Task: estimate the DFT (PBEsol) result for HfZr$_{2}$Ti$_{2}$N$_{5}$ [R3m].
Answer: cell length a 3.120 Å and c-axis length 38.21 Å